HSE12 predicts that MoNb4 (I4/m, no. 87) has an electronic DOS in a window of about ±0.2 eV centered on the Fermi energy of 0.903 states/eV per atom.
HSE06 predicts that ZrY2P3(100) surface (I4/mmm, no. 139) (film 3.9 angstroms in thickness) has an electronic DOS in a window of about ±0.2 eV centered on the Fermi energy of 0.224 states/eV per atom.
HSEsol gives Nb5Se4(101) surface (I4/m, no. 87) (film 9.7 angstroms in thickness) an electronic DOS in a window of about ±0.2 eV centered on the Fermi energy of 0.474 states/eV per atom.
PBEsol predicts that TaTi3(100) surface (Imm2, no. 44) (film 8.4 angstroms in thickness) has an electronic DOS in a window of about ±0.2 eV centered on the Fermi energy of 1.534 states/eV per atom.
r²SCAN+SOC predicts that the (100) surface of SrLaSi3 (Cmcm) (9.0 Å film) (remark: doubtful) has an electronic DOS in a window of about ±0.2 eV centered on the Fermi energy of 0.696 states/eV per atom.
TM predicts that Cu2NiCo (R-3m, no. 166) has an electronic DOS in a window of about ±0.2 eV centered on the Fermi energy of 0.679 states/eV per atom, a mean Fermi velocity ⟨v_F⟩ of 4.035 10⁵ m/s, a spin polarization P close to the Fermi level of -38.70 % and a largest single-site spin moment (m_max) of 1.703 μB.
PBEsol predicts that the (001) surface of Mn2Pt6Ni (Fmmm) (5.8 Å film) (remark: not the ground state) has an electronic DOS in a window of about ±0.2 eV centered on the Fermi energy of 1.103 states/eV per atom, a spin polarization P close to the Fermi level of 30.59 % and a largest single-site spin moment (m_max) of 3.857 μB.
optB88-vdW predicts that CaPt2AlSi (P4/nmm) has an electronic DOS in a window of about ±0.2 eV centered on the Fermi energy of 0.589 states/eV per atom.
r2SCAN gives a slab cut parallel to the (100) plane of Ni6Sc2Si (≈8-Å-thick layer with the outermost Ni substituted by Pt, indices in the ordered crystal's lattice basis) an electronic DOS in a window of about ±0.2 eV centered on the Fermi energy of 0.596 states/eV per atom.
PBEsol gives Heusler AlCo2Zr(110) surface (film 10.6 angstroms in thickness) (remark: doubtful) an electronic DOS in a window of about ±0.2 eV centered on the Fermi energy of 0.668 states/eV per atom.
rVV10 predicts that InZnMg (P-6m2, no. 187) has an electronic DOS in a window of about ±0.2 eV centered on the Fermi energy of 0.370 states/eV per atom and a mean Fermi velocity ⟨v_F⟩ of 12.15 10⁵ m/s.
LDA predicts that MoNb2(001) surface (I4/mmm, no. 139) (film 14.6 angstroms in thickness) has an electronic DOS in a window of about ±0.2 eV centered on the Fermi energy of 1.043 states/eV per atom.
MGGAC gives ZnAu2Y3(110) surface (P4/mmm, no. 123) (film 12.6 angstroms in thickness) an electronic DOS in a window of about ±0.2 eV centered on the Fermi energy of 0.725 states/eV per atom.
PBEsol predicts that Co6TaSi6(10-11) surface (P6/mmm, no. 191) (film 7.3 angstroms in thickness) has an electronic DOS in a window of about ±0.2 eV centered on the Fermi energy of 0.717 states/eV per atom.
LDA predicts that a slab cut parallel to the (100) plane of PtIr2Fe (~8 Å thick, outermost Fe replaced by Ru) has an electronic DOS in a window of about ±0.2 eV centered on the Fermi energy of 1.311 states/eV per atom, a spin polarization P close to the Fermi level of -9.16 % and a largest single-site spin moment (m_max) of 2.639 μB.
r²SCAN+SOC gives the (101) surface of Au5Ag4Ge (P4/mmm) (8.6 Å film) an electronic DOS in a window of about ±0.2 eV centered on the Fermi energy of 0.323 states/eV per atom.
SOGGA predicts that InPt2Y(010) surface (P21/m, no. 11) (film 8.7 angstroms in thickness) has an electronic DOS in a window of about ±0.2 eV centered on the Fermi energy of 0.455 states/eV per atom.
PBEsol predicts that V4C3 (R-3m, no. 166) has an electronic DOS in a window of about ±0.2 eV centered on the Fermi energy of 0.460 states/eV per atom.
HSE06 gives GaRhV2(100) surface (I4/mmm, no. 139) (film 8.2 angstroms in thickness) an electronic DOS in a window of about ±0.2 eV centered on the Fermi energy of 0.519 states/eV per atom.
HSE06 predicts that PtCo2Si2(100) surface (P4/mbm, no. 127) (film 9.9 angstroms in thickness) has an electronic DOS in a window of about ±0.2 eV centered on the Fermi energy of 0.284 states/eV per atom, a spin polarization P close to the Fermi level of -17.80 % and a largest single-site spin moment (m_max) of 1.755 μB.
PBEsol predicts that a slab cut parallel to the (11-20) plane of Zn2MgP2 (≈8-Å-thick layer with the outermost Zn substituted by Cu, indices in the ordered crystal's lattice basis) has an electronic DOS in a window of about ±0.2 eV centered on the Fermi energy of 0.403 states/eV per atom.
r2SCAN gives the (110) surface of Hf2NiC (Cmcm) (6.5 Å film) an electronic DOS in a window of about ±0.2 eV centered on the Fermi energy of 0.559 states/eV per atom.
r²SCAN+rVV10 predicts that the (11-20) surface of MoNi2 (P6/mmm) (10.1 Å film) has an electronic DOS in a window of about ±0.2 eV centered on the Fermi energy of 1.099 states/eV per atom.
N12 gives the (001) surface of Mg5ZnGa6 (Immm) (19.0 Å film) an electronic DOS in a window of about ±0.2 eV centered on the Fermi energy of 0.386 states/eV per atom.
WC gives Al2PdPt8(001) surface (C2/m, no. 12) (film 11.9 angstroms in thickness) an electronic DOS in a window of about ±0.2 eV centered on the Fermi energy of 0.856 states/eV per atom.
LDA predicts that MnCrV3(001) surface (Cmcm, no. 63) (film 4.0 angstroms in thickness) has an electronic DOS in a window of about ±0.2 eV centered on the Fermi energy of 1.529 states/eV per atom.
PBEsol gives AuTa(101) surface (P4/mmm, no. 123) (film 11.8 angstroms in thickness) an electronic DOS in a window of about ±0.2 eV centered on the Fermi energy of 0.739 states/eV per atom.
r2SCAN gives InPd2BaGe (P4/nmm, no. 129) an electronic DOS in a window of about ±0.2 eV centered on the Fermi energy of 0.595 states/eV per atom.
r²SCAN+rVV10 predicts that CuFe2Hf3(110) surface (P4/mmm, no. 123) (film 10.9 angstroms in thickness) has an electronic DOS in a window of about ±0.2 eV centered on the Fermi energy of 0.676 states/eV per atom.
N12 gives InPd4Y5(110) surface (P4/mmm, no. 123) (film 9.9 angstroms in thickness) (remark: doubtful) an electronic DOS in a window of about ±0.2 eV centered on the Fermi energy of 0.741 states/eV per atom.
r2SCAN predicts that HgSn2S3(100) surface (I4/mmm, no. 139) (film 5.9 angstroms in thickness) has an electronic DOS in a window of about ±0.2 eV centered on the Fermi energy of 0.353 states/eV per atom.
LDA gives Zn3Ni2IrZr3 (P-62m, no. 189) an electronic DOS in a window of about ±0.2 eV centered on the Fermi energy of 0.759 states/eV per atom.